Relaxed structures from a DFT study of these cases:
- an S vacancy with added 2 H near the interface of amorphous Al2O3 on monolayer MoS2
- an S vacancy near the interface of amorphous Al2O3 on monolayer MoS2

They can include metastable forms and reference structures, such as a clean host or a free molecule. Learned potentials proposed many of the starting structures, and made any amorphous part.

A periodic cell (Al60H10Mo16O94S31, net moment 2 μB), relaxed in HSE06+D3(BJ):
211
Lattice="12.6898 0 0 0 10.9897 0 0 0 19.6064" pbc="T T T"
S 3.653 7.173 1.444
S 3.651 1.677 1.549
S 2.049 4.42 1.545
S 5.235 4.414 1.518
S 0.455 7.197 1.514
S 6.836 7.186 1.529
S 2.052 9.93 1.534
S 5.259 9.934 1.515
S 0.448 1.701 1.627
S 6.823 1.69 1.559
S 9.988 1.694 1.579
S 8.403 4.438 1.564
S 11.58 4.443 1.563
S 9.979 7.195 1.565
S 8.41 9.937 1.564
S 11.539 9.939 1.583
Mo 2.074 6.289 3.006
Mo 5.216 6.266 3.01
Mo 3.664 8.983 3
Mo 2.07 0.762 3.088
Mo 5.234 0.757 3.082
Mo 8.396 0.774 3.106
Mo 11.562 0.769 3.127
Mo 0.476 3.546 3.119
Mo 3.651 3.521 3.074
Mo 6.808 3.525 3.094
Mo 9.992 3.535 3.107
Mo 8.394 6.269 3.095
Mo 11.585 6.283 3.083
Mo 0.463 9.008 3.078
Mo 6.817 9.01 3.082
Mo 9.979 9.02 3.117
H 3.648 7.179 3.931
S 0.487 1.687 4.642
S 3.658 1.679 4.604
S 6.8 1.688 4.634
S 9.977 1.703 4.642
S 8.392 4.441 4.638
S 2.102 4.505 4.608
S 5.201 4.482 4.606
S 11.58 4.479 4.622
S 0.533 7.185 4.603
S 6.754 7.177 4.611
S 9.989 7.182 4.634
S 2.096 9.859 4.57
S 5.202 9.875 4.602
S 8.384 9.928 4.644
S 11.584 9.918 4.644
H 1.975 2.93 6.402
H 2.042 10.671 6.547
H 8.309 6.992 6.764
H 9.005 1.855 7.017
O 2.152 2.684 7.317
O 11.383 3.522 7.34
H 3.886 2.043 7.354
O 2.271 10.925 7.455
O 11.626 6.606 7.693
O 8.491 6.913 7.71
O 10.52 9.169 7.682
O 12.321 0.663 7.842
O 4.751 2.017 7.799
O 9.415 1.651 7.86
O 0.726 8.917 7.862
O 6.625 4.579 8.042
Al 11.191 2.035 8.134
O 3.807 4.775 8.133
Al 11.97 4.919 8.109
O 1.041 5.365 8.066
Al 1.297 1.31 8.23
Al 10.203 7.572 8.185
Al 11.97 9.888 8.22
Al 0.727 7.163 8.285
O 2.701 7.587 8.308
O 4.568 9.884 8.424
Al 5.232 3.683 8.459
Al 2.113 4.069 8.541
Al 2.463 9.38 8.458
Al 7.112 6.103 8.614
O 5.582 7.127 8.593
Al 5.201 0.53 8.751
Al 3.915 6.423 8.768
O 6.81 1.124 9.1
O 0.543 2.808 9.209
Al 8.532 1.428 9.401
Al 5.513 8.71 9.383
O 2.38 1.148 9.628
O 11.557 4.851 9.843
O 10.875 1.955 9.903
O 10.086 7.238 9.892
O 0.217 7.333 9.993
O 12.015 9.933 10.004
O 9.343 0.072 10.169
O 5.227 3.373 10.203
O 2.628 3.764 10.184
O 6.866 9.384 10.233
O 2.137 9.691 10.219
O 7.581 6.232 10.315
O 4.85 0.551 10.508
O 3.676 6.171 10.524
O 8.007 2.594 10.631
Al 1.605 2.387 10.665
Al 11.777 3.302 10.664
Al 11.513 6.423 10.743
Al 11.218 0.319 10.799
Al 3.104 0.164 10.942
Al 6.207 1.934 10.886
O 4.632 8.577 10.892
Al 0.56 8.862 10.899
Al 3.981 4.469 11.129
Al 8.222 10.122 11.09
Al 8.936 7.178 11.323
O 0.164 0.975 11.351
Al 3.408 7.566 11.64
Al 5.609 9.973 11.741
O 0.485 3.275 11.829
Al 6.838 5.643 11.79
O 9.169 8.868 11.846
O 7.035 0.216 11.968
O 10.55 3.551 12.007
O 2.605 1.686 12.127
Al 8.835 3.15 12.057
O 10.232 6.245 12.089
O 1.749 7.95 12.114
O 12.557 5.72 12.231
O 5.317 4.989 12.269
O 12.048 8.442 12.303
O 3.886 10.368 12.404
O 10.649 10.871 12.477
O 5.864 2.307 12.625
O 2.869 4.4 12.64
O 7.703 4.341 12.662
O 7.744 6.822 12.736
Al 0.737 1.575 12.903
Al 10.571 9.162 13.046
Al 0.992 4.456 13.09
Al 10.944 4.958 13.075
Al 0.45 7.184 13.112
O 8.816 1.822 13.179
O 6.197 9.052 13.163
O 4.003 7.152 13.31
Al 7.082 1.279 13.613
Al 3.195 2.732 13.616
Al 10.315 1.081 13.691
Al 6.079 3.842 13.687
O 1.396 0.065 13.754
Al 3.131 10.854 13.855
Al 3.376 5.617 14.008
O 11.988 1.587 14.055
O 1.466 2.879 14.119
Al 8.116 5.745 14.09
O 1.549 5.908 14.113
Al 4.905 8.429 14.149
O 12.177 4.369 14.289
O 9.636 4.809 14.285
O 9.445 8.681 14.45
O 4.332 3.908 14.474
O 3.73 1.318 14.638
O 12.077 7.163 14.638
Al 7.489 9.171 14.743
O 6.883 2.644 14.802
O 6.559 5.277 14.776
O 11.69 9.767 14.842
O 6.947 10.928 14.775
O 3.656 9.527 14.905
Al 0.253 10.951 15.069
O 9.77 0.456 15.189
Al 12.575 2.847 15.371
O 6.025 8.28 15.473
Al 0.041 5.658 15.649
O 8.472 6.582 15.691
Al 10.127 7.148 15.736
O 3.633 5.889 15.786
Al 9.9 4.368 16.014
Al 12.533 8.386 15.958
Al 10.019 9.822 15.997
O 1.143 9.625 16.105
O 0.485 1.299 16.226
O 10.789 2.837 16.203
Al 4.399 4.357 16.25
Al 4.074 1.452 16.392
O 11 5.691 16.376
O 8.24 9.653 16.404
O 0.664 4.128 16.456
Al 2.864 9.549 16.479
Al 7.058 0.044 16.622
Al 7.017 2.774 16.567
Al 7.086 5.525 16.564
O 0.953 7.012 16.589
Al 9.845 1.412 16.661
O 10.894 8.376 16.729
O 5.731 1.338 16.847
O 3.342 3.024 16.792
O 8.329 4.152 16.754
O 5.901 4.107 17.016
O 8.155 1.46 17.116
Al 2.628 6.639 17.083
O 2.985 0.222 17.161
Al 5.562 8.099 17.161
O 3.626 8.161 17.276
O 10.573 0.01 17.438
Al 1.959 3.836 17.598
O 6.308 6.668 17.626
Al 1.344 0.815 17.661
O 5.941 9.8 17.667
H 11.33 10.845 18.032
O 2.639 5.297 18.15
O 1.514 2.38 18.538
H 5.551 10.175 18.463
O 0.332 10.781 18.583
H 0.617 10.25 19.325
H 1.044 2.378 19.39

A periodic cell (Al60H10Mo16O94S31), relaxed in HSE06+D3(BJ):
211
Lattice="12.6898 0 0 0 10.9897 0 0 0 19.6064" pbc="T T T"
S 1.992 4.426 1.53
S 0.382 7.23 1.495
S 3.605 7.205 1.45
S 6.776 7.201 1.527
S 5.195 9.98 1.514
S 8.373 9.981 1.546
S 0.407 1.712 1.621
S 3.606 1.714 1.56
S 6.761 1.738 1.565
S 9.942 1.726 1.575
S 5.174 4.504 1.554
S 8.34 4.474 1.57
S 11.52 4.463 1.553
S 9.917 7.221 1.562
S 2.055 9.923 1.57
S 11.506 9.964 1.575
Mo 1.988 6.299 2.968
Mo 3.739 8.96 3.038
Mo 2.032 0.787 3.091
Mo 5.188 0.791 3.096
Mo 8.347 0.813 3.1
Mo 11.519 0.792 3.122
Mo 0.418 3.563 3.11
Mo 3.583 3.567 3.08
Mo 6.753 3.572 3.101
Mo 9.936 3.567 3.103
Mo 8.334 6.306 3.104
Mo 11.527 6.306 3.072
Mo 5.17 6.422 3.051
Mo 0.415 9.012 3.075
Mo 6.781 9.055 3.065
Mo 9.936 9.053 3.106
H 3.326 7.066 3.975
S 2.092 9.858 4.548
S 0.44 1.707 4.64
S 3.606 1.72 4.611
S 6.753 1.729 4.639
S 9.93 1.732 4.635
S 2.026 4.54 4.6
S 8.339 4.474 4.644
S 11.526 4.504 4.615
S 5.144 4.567 4.592
S 0.476 7.194 4.594
S 9.942 7.217 4.627
S 6.72 7.266 4.642
S 5.21 9.899 4.64
S 11.544 9.94 4.638
S 8.347 9.968 4.631
H 1.971 2.924 6.404
H 2.058 10.662 6.541
H 8.317 7.014 6.771
H 9.027 1.831 7.01
H 3.903 2.034 7.347
O 2.159 2.678 7.317
O 11.404 3.512 7.337
O 2.285 10.915 7.45
O 11.639 6.597 7.695
O 8.502 6.911 7.714
O 10.533 9.161 7.685
O 12.336 0.653 7.843
O 4.766 2.009 7.797
O 9.433 1.641 7.858
O 0.739 8.908 7.863
O 6.637 4.572 8.04
Al 11.208 2.027 8.135
O 3.82 4.766 8.133
Al 11.984 4.91 8.109
O 1.055 5.357 8.069
Al 1.312 1.3 8.23
Al 10.217 7.564 8.188
Al 11.984 9.879 8.223
Al 0.74 7.154 8.287
O 2.714 7.579 8.308
O 4.581 9.876 8.423
Al 5.246 3.674 8.459
Al 2.127 4.061 8.542
Al 2.476 9.372 8.457
Al 7.125 6.095 8.615
O 5.596 7.118 8.593
Al 5.217 0.521 8.75
Al 3.929 6.414 8.768
O 6.827 1.116 9.099
O 0.554 2.798 9.213
Al 8.549 1.419 9.4
Al 5.526 8.702 9.382
O 2.394 1.139 9.627
O 11.571 4.84 9.843
O 10.885 1.946 9.903
O 10.101 7.226 9.894
O 0.231 7.324 9.995
O 12.029 9.923 10.006
O 9.357 0.062 10.169
O 5.243 3.363 10.203
O 2.643 3.754 10.183
O 6.879 9.375 10.231
O 2.151 9.682 10.218
O 7.595 6.221 10.315
O 4.865 0.542 10.507
O 3.69 6.162 10.524
O 8.023 2.585 10.631
Al 1.619 2.378 10.665
Al 11.794 3.289 10.664
Al 11.528 6.412 10.744
Al 11.23 0.31 10.8
Al 3.119 0.155 10.94
Al 6.224 1.924 10.886
O 4.645 8.568 10.891
Al 0.575 8.852 10.9
Al 3.996 4.46 11.129
Al 8.235 10.112 11.089
Al 8.95 7.166 11.324
O 0.175 0.968 11.352
Al 3.422 7.556 11.64
Al 5.624 9.964 11.739
O 0.501 3.266 11.831
Al 6.853 5.633 11.79
O 9.183 8.858 11.844
O 7.049 0.207 11.966
O 10.566 3.54 12.008
O 2.62 1.676 12.126
Al 8.851 3.139 12.057
O 10.247 6.234 12.091
O 1.763 7.941 12.115
O 12.572 5.71 12.232
O 5.332 4.979 12.27
O 12.062 8.432 12.305
O 3.901 10.359 12.402
O 10.663 10.861 12.478
O 5.88 2.298 12.625
O 2.884 4.39 12.641
O 7.719 4.33 12.662
O 7.759 6.812 12.737
Al 0.752 1.566 12.904
Al 10.583 9.152 13.043
Al 1.008 4.446 13.091
Al 10.96 4.946 13.075
Al 0.464 7.174 13.114
O 8.832 1.812 13.179
O 6.212 9.042 13.161
O 4.019 7.143 13.309
Al 7.098 1.269 13.613
Al 3.21 2.722 13.616
Al 10.33 1.071 13.693
Al 6.095 3.832 13.688
O 1.411 0.054 13.753
Al 3.146 10.843 13.854
Al 3.393 5.607 14.008
O 12.004 1.576 14.057
O 1.483 2.868 14.12
Al 8.134 5.734 14.09
O 1.565 5.899 14.113
Al 4.922 8.419 14.147
O 12.193 4.359 14.291
O 9.653 4.797 14.286
O 9.459 8.674 14.448
O 4.348 3.897 14.475
O 3.747 1.307 14.636
O 12.09 7.152 14.64
Al 7.507 9.16 14.742
O 6.898 2.633 14.803
O 6.576 5.266 14.777
O 11.706 9.757 14.846
O 6.964 10.918 14.775
O 3.673 9.517 14.903
Al 0.269 10.94 15.07
O 9.786 0.447 15.191
Al 12.592 2.835 15.373
O 6.042 8.267 15.47
Al 0.057 5.646 15.651
O 8.49 6.572 15.69
Al 10.147 7.134 15.737
O 3.651 5.88 15.785
Al 9.917 4.355 16.015
Al 12.549 8.376 15.961
Al 10.036 9.81 15.997
O 1.161 9.613 16.103
O 0.502 1.286 16.228
O 10.806 2.826 16.205
Al 4.414 4.347 16.252
Al 4.09 1.442 16.39
O 11.017 5.678 16.379
O 8.256 9.643 16.405
O 0.682 4.117 16.458
Al 2.881 9.538 16.477
Al 7.076 0.034 16.621
Al 7.034 2.764 16.567
Al 7.104 5.515 16.564
O 0.969 7.001 16.589
Al 9.862 1.401 16.664
O 10.909 8.363 16.729
O 5.748 1.327 16.847
O 3.358 3.013 16.793
O 8.345 4.142 16.755
O 5.917 4.098 17.016
O 8.172 1.45 17.116
Al 2.645 6.629 17.081
O 3.004 0.211 17.16
Al 5.58 8.089 17.158
O 3.644 8.151 17.275
O 10.594 10.988 17.439
Al 1.976 3.824 17.6
O 6.328 6.66 17.626
Al 1.363 0.803 17.663
O 5.957 9.792 17.665
H 11.343 10.83 18.039
O 2.659 5.287 18.148
H 5.534 10.183 18.434
O 1.529 2.369 18.539
O 0.365 10.76 18.59
H 0.667 10.257 19.347
H 1.048 2.37 19.385

A periodic cell (Al60H10Mo16O94S31, charge -1, net moment 1 μB), relaxed in HSE06+D3(BJ):
211
Lattice="12.6898 0 0 0 10.9897 0 0 0 19.6064" pbc="T T T"
S 2.047 4.462 1.534
S 5.234 4.485 1.54
S 3.663 7.23 1.452
S 0.443 7.265 1.527
S 5.297 10.022 1.513
S 0.455 1.748 1.637
S 3.659 1.732 1.558
S 6.834 1.766 1.577
S 9.998 1.764 1.596
S 8.4 4.512 1.589
S 11.575 4.506 1.575
S 6.837 7.262 1.555
S 9.975 7.262 1.588
S 2.07 9.966 1.559
S 8.433 10.015 1.576
S 11.553 9.998 1.603
Mo 2.061 6.324 2.991
Mo 5.21 6.35 3.039
Mo 3.76 9.045 2.995
Mo 2.082 0.813 3.094
Mo 5.25 0.823 3.095
Mo 8.411 0.846 3.122
Mo 11.571 0.829 3.143
Mo 0.479 3.599 3.12
Mo 3.641 3.576 3.08
Mo 6.809 3.594 3.113
Mo 9.995 3.603 3.124
Mo 8.391 6.342 3.119
Mo 11.584 6.344 3.098
Mo 0.466 9.053 3.096
Mo 6.838 9.109 3.095
Mo 9.99 9.091 3.137
H 3.477 7.214 3.923
S 0.501 1.742 4.649
S 3.661 1.737 4.61
S 5.19 4.55 4.619
S 11.59 4.539 4.631
S 2.1 4.563 4.613
S 0.544 7.227 4.613
S 6.751 7.27 4.637
S 2.148 9.898 4.557
S 5.234 9.942 4.638
S 6.808 1.757 4.652
S 9.989 1.771 4.659
S 8.391 4.511 4.657
S 9.992 7.25 4.654
S 8.402 10.006 4.663
S 11.601 9.979 4.662
H 1.956 2.909 6.394
H 2.089 10.674 6.525
H 8.286 7.017 6.768
H 8.984 1.731 6.984
H 3.936 2.012 7.283
O 2.126 2.678 7.316
O 11.37 3.505 7.347
O 2.261 10.911 7.455
O 11.617 6.586 7.708
O 8.48 6.91 7.711
O 10.503 9.156 7.71
O 12.307 0.647 7.846
O 9.396 1.605 7.842
O 4.761 2.007 7.795
O 0.709 8.899 7.871
Al 11.161 2.008 8.11
O 6.631 4.564 8.05
O 3.811 4.768 8.118
Al 11.963 4.896 8.114
O 1.034 5.351 8.072
Al 1.283 1.3 8.222
Al 10.191 7.552 8.187
Al 11.958 9.875 8.222
Al 0.709 7.145 8.28
O 2.695 7.577 8.307
Al 5.233 3.673 8.447
Al 2.439 9.366 8.445
O 4.584 9.879 8.408
Al 2.123 4.064 8.518
Al 7.111 6.091 8.611
O 5.583 7.116 8.583
Al 5.215 0.518 8.739
Al 3.917 6.416 8.752
O 6.818 1.111 9.11
O 0.521 2.789 9.226
Al 8.545 1.416 9.405
Al 5.518 8.703 9.361
O 2.357 1.133 9.628
O 10.83 1.937 9.881
O 11.555 4.822 9.852
O 10.078 7.208 9.896
O 0.209 7.312 9.996
O 12.008 9.919 10.012
O 9.335 0.048 10.182
O 5.233 3.367 10.197
O 2.635 3.749 10.159
O 6.866 9.366 10.232
O 2.128 9.677 10.211
O 7.568 6.213 10.319
O 4.843 0.547 10.495
O 3.682 6.154 10.509
O 8.008 2.577 10.638
Al 11.787 3.253 10.649
Al 1.609 2.388 10.659
Al 11.511 6.393 10.744
Al 11.189 0.3 10.798
Al 3.1 0.152 10.926
Al 6.206 1.922 10.884
O 4.629 8.57 10.864
Al 0.552 8.842 10.895
Al 3.983 4.45 11.116
Al 8.213 10.099 11.098
Al 8.93 7.149 11.325
O 0.105 0.992 11.357
Al 3.408 7.559 11.611
Al 5.602 9.951 11.732
O 0.495 3.271 11.831
Al 6.828 5.618 11.796
O 9.162 8.842 11.851
O 7.024 0.198 11.969
O 10.559 3.515 12.01
O 2.587 1.663 12.12
Al 8.837 3.133 12.062
O 10.23 6.216 12.094
O 1.751 7.937 12.101
O 12.56 5.705 12.241
O 5.302 4.971 12.286
O 12.051 8.423 12.313
O 3.879 10.346 12.382
O 10.635 10.844 12.487
O 5.85 2.295 12.626
O 2.879 4.359 12.618
O 7.699 4.319 12.659
O 7.742 6.799 12.737
Al 0.73 1.567 12.898
Al 10.568 9.134 13.043
Al 1.009 4.441 13.093
Al 10.952 4.926 13.073
Al 0.473 7.164 13.114
O 8.809 1.803 13.181
O 6.193 9.033 13.158
O 4.019 7.143 13.255
Al 7.072 1.264 13.612
Al 3.198 2.718 13.63
O 1.386 0.044 13.742
Al 10.31 1.064 13.694
Al 6.042 3.824 13.722
Al 3.122 10.822 13.834
Al 3.441 5.585 13.966
O 11.983 1.572 14.061
O 1.464 2.858 14.124
Al 8.12 5.71 14.081
O 1.591 5.877 14.101
Al 4.907 8.389 14.143
O 12.187 4.356 14.299
O 9.637 4.77 14.279
O 4.293 3.907 14.519
O 9.458 8.641 14.456
O 3.745 1.278 14.605
O 12.136 7.152 14.65
Al 7.488 9.155 14.741
O 6.866 2.619 14.804
O 6.563 5.259 14.759
O 6.955 10.909 14.775
O 3.652 9.495 14.885
O 11.684 9.755 14.862
Al 0.257 10.929 15.069
O 9.768 0.446 15.195
Al 12.565 2.824 15.376
O 6.029 8.277 15.473
Al 0.036 5.637 15.655
O 3.739 6.002 15.687
O 8.461 6.546 15.69
Al 10.094 7.145 15.761
Al 9.876 4.355 16.017
Al 12.542 8.359 15.972
Al 10.038 9.813 16
O 1.156 9.585 16.08
O 0.491 1.274 16.23
O 10.779 2.829 16.21
Al 4.085 1.411 16.357
Al 4.261 4.424 16.418
O 10.986 5.683 16.362
O 8.255 9.633 16.397
O 0.645 4.108 16.484
Al 7.043 5.489 16.546
Al 2.873 9.533 16.468
Al 7.067 0.021 16.628
Al 6.979 2.752 16.57
O 0.976 6.96 16.624
Al 9.836 1.401 16.67
O 3.297 2.925 16.749
O 8.297 4.128 16.747
O 10.9 8.355 16.738
O 5.732 1.303 16.84
O 5.848 4.086 16.993
Al 2.689 6.644 16.98
O 2.991 0.192 17.139
O 8.146 1.446 17.116
Al 5.571 8.087 17.164
O 3.637 8.16 17.278
O 10.581 0 17.438
Al 1.956 3.743 17.571
O 6.288 6.638 17.611
Al 1.357 0.781 17.665
O 5.965 9.776 17.683
O 2.931 5.147 17.851
H 11.328 10.829 18.042
H 5.637 10.119 18.522
O 1.501 2.341 18.555
O 0.36 10.707 18.553
H 1.049 2.33 19.424
H 0.625 10.295 19.378

A periodic cell (Al60H10Mo16O94S31, charge -2), relaxed in HSE06+D3(BJ):
211
Lattice="12.6898 0 0 0 10.9897 0 0 0 19.6064" pbc="T T T"
S 2.138 4.457 1.544
S 3.732 7.246 1.544
S 0.512 7.302 1.528
S 5.384 10.032 1.543
S 3.738 1.759 1.575
S 6.917 1.782 1.582
S 10.085 1.782 1.599
S 5.319 4.497 1.557
S 8.49 4.524 1.588
S 11.667 4.526 1.582
S 6.946 7.294 1.565
S 10.063 7.288 1.585
S 2.132 10.011 1.563
S 8.518 10.035 1.583
S 11.637 10.019 1.617
S 0.54 1.765 1.652
Mo 2.082 6.317 3.048
Mo 5.354 6.362 3.043
Mo 3.783 9.106 3.022
Mo 2.157 0.838 3.115
Mo 5.332 0.853 3.103
Mo 8.498 0.866 3.127
Mo 0.563 3.61 3.134
Mo 3.73 3.596 3.105
Mo 6.897 3.609 3.117
Mo 10.084 3.621 3.125
Mo 8.493 6.359 3.118
Mo 11.661 6.373 3.102
Mo 0.551 9.086 3.115
Mo 6.943 9.117 3.105
Mo 10.073 9.112 3.144
Mo 11.655 0.85 3.151
H 4.432 7.673 4.014
H 3.07 6.869 4.278
S 3.743 1.759 4.629
S 2.163 4.547 4.636
S 5.29 4.579 4.63
S 11.671 4.56 4.637
S 0.584 7.256 4.636
S 6.883 7.27 4.647
S 2.209 9.931 4.598
S 5.313 9.994 4.628
S 0.574 1.764 4.669
S 6.897 1.778 4.662
S 10.078 1.794 4.661
S 8.483 4.526 4.655
S 10.079 7.27 4.66
S 8.489 10.028 4.672
S 11.676 10.003 4.676
H 2.065 10.687 6.564
H 8.281 6.999 6.77
H 8.829 1.566 6.93
H 3.16 2.276 7.319
O 11.352 3.454 7.314
O 2.208 2.599 7.388
O 2.189 10.886 7.508
O 11.626 6.484 7.74
O 8.489 6.878 7.709
O 10.516 9.084 7.734
O 12.256 0.612 7.835
O 9.304 1.516 7.761
O 4.699 2.042 7.814
O 0.687 8.841 7.901
Al 11.061 1.946 8.021
O 6.648 4.548 8.037
O 3.879 4.808 8.057
O 1.054 5.297 8.068
Al 11.997 4.778 8.164
Al 10.208 7.472 8.189
Al 11.954 9.844 8.239
Al 1.236 1.311 8.251
Al 0.695 7.082 8.291
O 2.699 7.558 8.312
Al 5.256 3.604 8.395
Al 2.254 4.077 8.391
O 4.559 9.91 8.399
Al 2.417 9.342 8.458
Al 7.106 6.072 8.604
O 5.604 7.14 8.57
Al 5.165 0.607 8.682
Al 3.953 6.424 8.741
O 6.82 1.079 9.156
O 0.454 2.724 9.253
Al 5.493 8.737 9.334
Al 8.569 1.409 9.408
O 2.244 1.085 9.705
O 10.643 1.901 9.773
O 11.557 4.688 9.891
O 10.079 7.119 9.894
O 0.183 7.25 10.009
O 12.004 9.918 10.042
O 2.678 3.791 10.079
O 5.269 3.413 10.201
O 6.836 9.336 10.246
O 2.103 9.629 10.23
O 9.286 10.962 10.171
O 7.554 6.179 10.319
O 4.816 0.551 10.486
O 3.713 6.158 10.501
Al 1.673 2.487 10.62
O 8.005 2.556 10.65
Al 11.792 3.027 10.657
Al 11.499 6.27 10.729
Al 11.04 0.242 10.778
Al 6.197 1.92 10.846
O 4.594 8.584 10.839
Al 3.09 0.127 10.916
Al 0.521 8.787 10.895
Al 4.011 4.457 11.092
Al 8.172 10.049 11.111
Al 8.923 7.08 11.309
O 12.44 1.183 11.388
Al 3.387 7.562 11.588
Al 5.58 9.945 11.712
O 0.551 3.29 11.816
Al 6.814 5.584 11.792
O 9.14 8.774 11.823
O 7.013 0.159 11.991
O 10.567 3.415 12.037
O 2.537 1.654 12.109
Al 8.83 3.1 12.07
O 10.206 6.131 12.085
O 1.726 7.9 12.101
O 5.286 4.971 12.321
O 12.54 5.678 12.258
O 12.032 8.407 12.333
O 3.858 10.335 12.381
O 10.54 10.782 12.5
O 5.833 2.272 12.61
O 2.88 4.342 12.595
O 7.685 4.287 12.661
O 7.733 6.76 12.737
Al 0.668 1.602 12.854
Al 10.518 9.077 13.02
Al 1.009 4.438 13.093
Al 10.943 4.854 13.064
Al 0.447 7.141 13.117
O 6.175 9.011 13.143
O 8.779 1.776 13.197
O 3.997 7.142 13.237
Al 7.045 1.233 13.597
Al 3.169 2.699 13.614
O 1.326 0.034 13.669
Al 10.284 1.036 13.688
Al 6.026 3.792 13.714
Al 3.067 10.806 13.813
Al 3.45 5.568 13.937
O 11.959 1.543 14.082
O 1.442 2.848 14.124
Al 8.112 5.664 14.072
O 1.589 5.86 14.101
Al 4.881 8.385 14.124
O 12.176 4.333 14.309
O 9.625 4.716 14.278
O 9.441 8.604 14.45
O 4.272 3.876 14.512
O 3.697 1.253 14.595
O 12.117 7.132 14.658
Al 7.461 9.133 14.725
O 6.833 2.584 14.801
O 6.554 5.222 14.762
O 6.927 10.883 14.773
O 3.624 9.486 14.867
O 11.663 9.745 14.891
Al 0.227 10.934 15.034
O 9.748 0.428 15.199
Al 12.555 2.806 15.38
O 6.002 8.258 15.459
Al 0.018 5.619 15.66
O 3.739 5.983 15.667
O 8.458 6.503 15.684
Al 10.086 7.12 15.751
Al 9.86 4.328 16.019
Al 12.524 8.357 15.965
O 1.15 9.576 16.046
Al 10.023 9.792 15.995
O 0.494 1.256 16.22
O 10.768 2.806 16.229
Al 4.066 1.386 16.341
Al 4.249 4.399 16.395
O 10.971 5.657 16.364
O 8.236 9.604 16.383
O 0.631 4.092 16.492
Al 7.032 5.458 16.54
Al 2.859 9.513 16.453
Al 6.956 2.722 16.563
O 0.965 6.949 16.618
Al 7.049 10.983 16.619
Al 9.816 1.379 16.672
O 3.285 2.902 16.742
O 8.281 4.093 16.748
O 10.88 8.33 16.739
O 5.71 1.273 16.833
O 5.83 4.06 16.99
Al 2.679 6.622 16.953
O 2.982 0.166 17.137
O 8.123 1.417 17.115
Al 5.556 8.062 17.149
O 3.624 8.139 17.26
O 10.552 10.967 17.449
Al 1.949 3.72 17.567
O 6.28 6.617 17.599
Al 1.349 0.756 17.656
O 5.952 9.746 17.68
O 2.922 5.13 17.83
H 11.313 10.809 18.036
O 1.494 2.315 18.546
H 5.64 10.082 18.528
O 0.353 10.67 18.53
H 1.078 2.298 19.436
H 0.586 10.285 19.375
